{"compound": "melt-quenched amorphous Zr0.56Hf0.37La0.07O1.09N0.59", "method": "r2SCAN+rVV10", "remark": "a learned potential made the glass; this method failed its lab check; its conductivities tend to be low", "harmonic (Allen-Feldman) thermal conductivity at 100 K [W/(m K)]": 0.422, "harmonic (Allen-Feldman) thermal conductivity at 150 K [W/(m K)]": 0.582, "harmonic (Allen-Feldman) thermal conductivity at 200 K [W/(m K)]": 0.700, "harmonic (Allen-Feldman) thermal conductivity at 250 K [W/(m K)]": 0.785, "harmonic (Allen-Feldman) thermal conductivity at 400 K [W/(m K)]": 0.920, "harmonic (Allen-Feldman) thermal conductivity at 500 K [W/(m K)]": 0.961}
{"compound": "amorphous As25Se60Te15", "method": "r2SCAN+rVV10", "remark": "a learned potential made the glass; this method failed its lab check; its conductivities tend to be low", "harmonic (Allen-Feldman) thermal conductivity at 100 K [W/(m K)]": 0.133, "harmonic (Allen-Feldman) thermal conductivity at 150 K [W/(m K)]": 0.139, "harmonic (Allen-Feldman) thermal conductivity at 200 K [W/(m K)]": 0.142, "harmonic (Allen-Feldman) thermal conductivity at 250 K [W/(m K)]": 0.143, "harmonic (Allen-Feldman) thermal conductivity at 400 K [W/(m K)]": 0.145, "harmonic (Allen-Feldman) thermal conductivity at 500 K [W/(m K)]": 0.145}
{"compound": "melt-quenched amorphous (Al2O3)0.462(ZrO2)0.485(Nb2O5)0.053", "method": "r2SCAN+rVV10", "remark": "a learned potential made the glass; this method failed its lab check; its conductivities tend to be low", "harmonic (Allen-Feldman) thermal conductivity at 100 K [W/(m K)]": 0.472, "harmonic (Allen-Feldman) thermal conductivity at 150 K [W/(m K)]": 0.713, "harmonic (Allen-Feldman) thermal conductivity at 200 K [W/(m K)]": 0.898, "harmonic (Allen-Feldman) thermal conductivity at 250 K [W/(m K)]": 1.04, "harmonic (Allen-Feldman) thermal conductivity at 400 K [W/(m K)]": 1.27, "harmonic (Allen-Feldman) thermal conductivity at 500 K [W/(m K)]": 1.34}
{"compound": "amorphous Ge24Si16Sb15Te45", "method": "r2SCAN+rVV10", "remark": "a learned potential made the glass; this method failed its lab check; its conductivities tend to be low", "harmonic (Allen-Feldman) thermal conductivity at 600 K [W/(m K)]": 0.146}
{"compound": "melt-quenched amorphous Hf0.59La0.32Sr0.09O1.07N0.46", "method": "r2SCAN+rVV10", "remark": "a learned potential made the glass; this method failed its lab check; its conductivities tend to be low", "harmonic (Allen-Feldman) thermal conductivity at 600 K [W/(m K)]": 0.813}
{"compound": "melt-quenched amorphous (HfO2)0.579(Al2O3)0.164(La2O3)0.094(ZrO2)0.164", "method": "r2SCAN+rVV10", "remark": "a learned potential made the glass; this method failed its lab check; its conductivities tend to be low", "harmonic (Allen-Feldman) thermal conductivity at 600 K [W/(m K)]": 0.969}
{"compound": "melt-quenched amorphous (HfO2)0.824(Al2O3)0.176", "method": "r2SCAN+rVV10", "remark": "a learned potential made the glass; this method failed its lab check; its conductivities tend to be low", "harmonic (Allen-Feldman) thermal conductivity at 100 K [W/(m K)]": 0.390, "harmonic (Allen-Feldman) thermal conductivity at 150 K [W/(m K)]": 0.555, "harmonic (Allen-Feldman) thermal conductivity at 200 K [W/(m K)]": 0.686, "harmonic (Allen-Feldman) thermal conductivity at 250 K [W/(m K)]": 0.785, "harmonic (Allen-Feldman) thermal conductivity at 400 K [W/(m K)]": 0.949, "harmonic (Allen-Feldman) thermal conductivity at 500 K [W/(m K)]": 1.00}
{"compound": "melt-quenched amorphous Al0.57Si0.43O0.7N0.67", "method": "r2SCAN+rVV10", "remark": "a learned potential made the glass; this method failed its lab check; its conductivities tend to be low", "harmonic (Allen-Feldman) thermal conductivity at 100 K [W/(m K)]": 0.521, "harmonic (Allen-Feldman) thermal conductivity at 150 K [W/(m K)]": 0.831, "harmonic (Allen-Feldman) thermal conductivity at 200 K [W/(m K)]": 1.07, "harmonic (Allen-Feldman) thermal conductivity at 250 K [W/(m K)]": 1.24, "harmonic (Allen-Feldman) thermal conductivity at 400 K [W/(m K)]": 1.55, "harmonic (Allen-Feldman) thermal conductivity at 500 K [W/(m K)]": 1.65}
{"compound": "amorphous Si93La7 oxynitride with 63% N", "method": "r2SCAN+rVV10", "remark": "a learned potential made the glass; this method failed its lab check; its conductivities tend to be low", "harmonic (Allen-Feldman) thermal conductivity at 600 K [W/(m K)]": 1.38}
{"compound": "melt-quenched amorphous Ge28Si17Te29Se26 (at.%)", "method": "r2SCAN+rVV10", "remark": "a learned potential made the glass; this method failed its lab check; its conductivities tend to be low", "harmonic (Allen-Feldman) thermal conductivity at 100 K [W/(m K)]": 0.133, "harmonic (Allen-Feldman) thermal conductivity at 150 K [W/(m K)]": 0.140, "harmonic (Allen-Feldman) thermal conductivity at 200 K [W/(m K)]": 0.143, "harmonic (Allen-Feldman) thermal conductivity at 250 K [W/(m K)]": 0.144, "harmonic (Allen-Feldman) thermal conductivity at 400 K [W/(m K)]": 0.146, "harmonic (Allen-Feldman) thermal conductivity at 500 K [W/(m K)]": 0.147}
{"compound": "melt-quenched amorphous (Al2O3)0.613(P2O5)0.126(SiO2)0.198(B2O3)0.063", "method": "r2SCAN+rVV10", "remark": "a learned potential made the glass; this method failed its lab check; its conductivities tend to be low", "harmonic (Allen-Feldman) thermal conductivity at 100 K [W/(m K)]": 0.466, "harmonic (Allen-Feldman) thermal conductivity at 150 K [W/(m K)]": 0.693, "harmonic (Allen-Feldman) thermal conductivity at 200 K [W/(m K)]": 0.861, "harmonic (Allen-Feldman) thermal conductivity at 250 K [W/(m K)]": 0.983, "harmonic (Allen-Feldman) thermal conductivity at 400 K [W/(m K)]": 1.19, "harmonic (Allen-Feldman) thermal conductivity at 500 K [W/(m K)]": 1.26}
{"compound": "melt-quenched amorphous In6Se67S27 (at.%)", "method": "r2SCAN+rVV10", "remark": "a learned potential made the glass; this method failed its lab check; its conductivities tend to be low", "harmonic (Allen-Feldman) thermal conductivity at 100 K [W/(m K)]": 0.122, "harmonic (Allen-Feldman) thermal conductivity at 150 K [W/(m K)]": 0.127, "harmonic (Allen-Feldman) thermal conductivity at 200 K [W/(m K)]": 0.129, "harmonic (Allen-Feldman) thermal conductivity at 250 K [W/(m K)]": 0.130, "harmonic (Allen-Feldman) thermal conductivity at 400 K [W/(m K)]": 0.131, "harmonic (Allen-Feldman) thermal conductivity at 500 K [W/(m K)]": 0.131}
{"compound": "amorphous Si33S67", "method": "r2SCAN+rVV10", "remark": "a learned potential made the glass; this method failed its lab check; its conductivities tend to be low", "harmonic (Allen-Feldman) thermal conductivity at 600 K [W/(m K)]": 0.257}
{"compound": "amorphous Hf82Al18 oxynitride with 14% N", "method": "r2SCAN+rVV10", "remark": "a learned potential made the glass; this method failed its lab check; its conductivities tend to be low", "harmonic (Allen-Feldman) thermal conductivity at 100 K [W/(m K)]": 0.381, "harmonic (Allen-Feldman) thermal conductivity at 150 K [W/(m K)]": 0.532, "harmonic (Allen-Feldman) thermal conductivity at 200 K [W/(m K)]": 0.651, "harmonic (Allen-Feldman) thermal conductivity at 250 K [W/(m K)]": 0.741, "harmonic (Allen-Feldman) thermal conductivity at 400 K [W/(m K)]": 0.892, "harmonic (Allen-Feldman) thermal conductivity at 500 K [W/(m K)]": 0.940}
{"compound": "melt-quenched amorphous As45Se38S17 (at.%)", "method": "r2SCAN+rVV10", "remark": "a learned potential made the glass; this method failed its lab check; its conductivities tend to be low", "harmonic (Allen-Feldman) thermal conductivity at 600 K [W/(m K)]": 0.156}
{"compound": "melt-quenched amorphous SnO2–In2O3–ZnO (69.1 mol% SnO2, 21.2 mol% In2O3, 9.7 mol% ZnO)", "method": "r2SCAN+rVV10", "remark": "a learned potential made the glass; this method failed its lab check; its conductivities tend to be low", "harmonic (Allen-Feldman) thermal conductivity at 600 K [W/(m K)]": 0.921}
{"compound": "melt-quenched amorphous Hf0.5Al0.39Si0.11O1.47N0.22", "method": "r2SCAN+rVV10", "remark": "a learned potential made the glass; this method failed its lab check; its conductivities tend to be low", "harmonic (Allen-Feldman) thermal conductivity at 100 K [W/(m K)]": 0.356, "harmonic (Allen-Feldman) thermal conductivity at 150 K [W/(m K)]": 0.519, "harmonic (Allen-Feldman) thermal conductivity at 200 K [W/(m K)]": 0.648, "harmonic (Allen-Feldman) thermal conductivity at 250 K [W/(m K)]": 0.745, "harmonic (Allen-Feldman) thermal conductivity at 400 K [W/(m K)]": 0.911, "harmonic (Allen-Feldman) thermal conductivity at 500 K [W/(m K)]": 0.965}
{"compound": "amorphous La80Zr13Hf7 oxide", "method": "r2SCAN+rVV10", "remark": "a learned potential made the glass; this method failed its lab check; its conductivities tend to be low", "harmonic (Allen-Feldman) thermal conductivity at 100 K [W/(m K)]": 0.440, "harmonic (Allen-Feldman) thermal conductivity at 150 K [W/(m K)]": 0.576, "harmonic (Allen-Feldman) thermal conductivity at 200 K [W/(m K)]": 0.663, "harmonic (Allen-Feldman) thermal conductivity at 250 K [W/(m K)]": 0.719, "harmonic (Allen-Feldman) thermal conductivity at 400 K [W/(m K)]": 0.798, "harmonic (Allen-Feldman) thermal conductivity at 500 K [W/(m K)]": 0.820}
{"compound": "melt-quenched amorphous Hf0.92Al0.08O1.26N0.47", "method": "r2SCAN+rVV10", "remark": "a learned potential made the glass; this method failed its lab check; its conductivities tend to be low", "harmonic (Allen-Feldman) thermal conductivity at 600 K [W/(m K)]": 0.967}
{"compound": "melt-quenched amorphous (HfO2)0.606(Al2O3)0.143(ZrO2)0.251", "method": "r2SCAN+rVV10", "remark": "a learned potential made the glass; this method failed its lab check; its conductivities tend to be low", "harmonic (Allen-Feldman) thermal conductivity at 600 K [W/(m K)]": 1.08}
{"compound": "amorphous Zn42Ga29Ge29 oxide", "method": "r2SCAN+rVV10", "remark": "a learned potential made the glass; this method failed its lab check; its conductivities tend to be low", "harmonic (Allen-Feldman) thermal conductivity at 100 K [W/(m K)]": 0.454, "harmonic (Allen-Feldman) thermal conductivity at 150 K [W/(m K)]": 0.589, "harmonic (Allen-Feldman) thermal conductivity at 200 K [W/(m K)]": 0.675, "harmonic (Allen-Feldman) thermal conductivity at 250 K [W/(m K)]": 0.734, "harmonic (Allen-Feldman) thermal conductivity at 400 K [W/(m K)]": 0.827, "harmonic (Allen-Feldman) thermal conductivity at 500 K [W/(m K)]": 0.855}
{"compound": "amorphous Hf67Ti23Nb10 oxide", "method": "r2SCAN+rVV10", "remark": "a learned potential made the glass; this method failed its lab check; its conductivities tend to be low", "harmonic (Allen-Feldman) thermal conductivity at 100 K [W/(m K)]": 0.403, "harmonic (Allen-Feldman) thermal conductivity at 150 K [W/(m K)]": 0.565, "harmonic (Allen-Feldman) thermal conductivity at 200 K [W/(m K)]": 0.691, "harmonic (Allen-Feldman) thermal conductivity at 250 K [W/(m K)]": 0.784, "harmonic (Allen-Feldman) thermal conductivity at 400 K [W/(m K)]": 0.938, "harmonic (Allen-Feldman) thermal conductivity at 500 K [W/(m K)]": 0.987}
{"compound": "melt-quenched amorphous As5Te49Se46 (at.%)", "method": "r2SCAN+rVV10", "remark": "a learned potential made the glass; this method failed its lab check; its conductivities tend to be low", "harmonic (Allen-Feldman) thermal conductivity at 600 K [W/(m K)]": 0.138}
{"compound": "melt-quenched amorphous (Ta2O5)0.71(Bi2O3)0.29", "method": "r2SCAN+rVV10", "remark": "a learned potential made the glass; this method failed its lab check; its conductivities tend to be low", "harmonic (Allen-Feldman) thermal conductivity at 600 K [W/(m K)]": 0.742}
{"compound": "melt-quenched amorphous (HfO2)0.718(La2O3)0.105(TiO2)0.177", "method": "r2SCAN+rVV10", "remark": "a learned potential made the glass; this method failed its lab check; its conductivities tend to be low", "harmonic (Allen-Feldman) thermal conductivity at 600 K [W/(m K)]": 0.965}
{"compound": "melt-quenched amorphous C38H24B20N18 (3.118 g/cm3)", "method": "r2SCAN+rVV10", "remark": "a learned potential made the glass; the glass is under strong stress; this method failed its lab check; its conductivities tend to be low", "harmonic (Allen-Feldman) thermal conductivity at 600 K [W/(m K)]": 3.08}
{"compound": "melt-quenched amorphous (SnO2)0.883(Al2O3)0.117", "method": "r2SCAN+rVV10", "remark": "a learned potential made the glass; this method failed its lab check; its conductivities tend to be low", "harmonic (Allen-Feldman) thermal conductivity at 100 K [W/(m K)]": 0.418, "harmonic (Allen-Feldman) thermal conductivity at 150 K [W/(m K)]": 0.570, "harmonic (Allen-Feldman) thermal conductivity at 200 K [W/(m K)]": 0.681, "harmonic (Allen-Feldman) thermal conductivity at 250 K [W/(m K)]": 0.760, "harmonic (Allen-Feldman) thermal conductivity at 400 K [W/(m K)]": 0.889, "harmonic (Allen-Feldman) thermal conductivity at 500 K [W/(m K)]": 0.930}
{"compound": "melt-quenched amorphous Si0.68Al0.26Ca0.06O0.81N0.66", "method": "r2SCAN+rVV10", "remark": "a learned potential made the glass; this method failed its lab check; its conductivities tend to be low", "harmonic (Allen-Feldman) thermal conductivity at 600 K [W/(m K)]": 1.46}
{"compound": "amorphous Zn52Ge28W20 oxide", "method": "r2SCAN+rVV10", "remark": "a learned potential made the glass; this method failed its lab check; its conductivities tend to be low", "harmonic (Allen-Feldman) thermal conductivity at 600 K [W/(m K)]": 0.700}
{"compound": "melt-quenched amorphous HfO2–TiO2–ZrO2 (79 mol% HfO2, 12 mol% TiO2, 9 mol% ZrO2)", "method": "r2SCAN+rVV10", "remark": "a learned potential made the glass; this method failed its lab check; its conductivities tend to be low", "harmonic (Allen-Feldman) thermal conductivity at 100 K [W/(m K)]": 0.426, "harmonic (Allen-Feldman) thermal conductivity at 150 K [W/(m K)]": 0.603, "harmonic (Allen-Feldman) thermal conductivity at 200 K [W/(m K)]": 0.739, "harmonic (Allen-Feldman) thermal conductivity at 250 K [W/(m K)]": 0.839, "harmonic (Allen-Feldman) thermal conductivity at 400 K [W/(m K)]": 1.00, "harmonic (Allen-Feldman) thermal conductivity at 500 K [W/(m K)]": 1.05}
{"compound": "melt-quenched amorphous (ZrO2)0.964(La2O3)0.036", "method": "r2SCAN+rVV10", "remark": "a learned potential made the glass; this method failed its lab check; its conductivities tend to be low", "harmonic (Allen-Feldman) thermal conductivity at 100 K [W/(m K)]": 0.486, "harmonic (Allen-Feldman) thermal conductivity at 150 K [W/(m K)]": 0.697, "harmonic (Allen-Feldman) thermal conductivity at 200 K [W/(m K)]": 0.846, "harmonic (Allen-Feldman) thermal conductivity at 250 K [W/(m K)]": 0.949, "harmonic (Allen-Feldman) thermal conductivity at 400 K [W/(m K)]": 1.11, "harmonic (Allen-Feldman) thermal conductivity at 500 K [W/(m K)]": 1.15}
{"compound": "melt-quenched amorphous C42Si35H23 (2.383 g/cm3)", "method": "r2SCAN+rVV10", "remark": "a learned potential made the glass; this method failed its lab check; its conductivities tend to be low", "harmonic (Allen-Feldman) thermal conductivity at 100 K [W/(m K)]": 0.419, "harmonic (Allen-Feldman) thermal conductivity at 150 K [W/(m K)]": 0.658, "harmonic (Allen-Feldman) thermal conductivity at 200 K [W/(m K)]": 0.832, "harmonic (Allen-Feldman) thermal conductivity at 250 K [W/(m K)]": 0.954, "harmonic (Allen-Feldman) thermal conductivity at 400 K [W/(m K)]": 1.15, "harmonic (Allen-Feldman) thermal conductivity at 500 K [W/(m K)]": 1.22}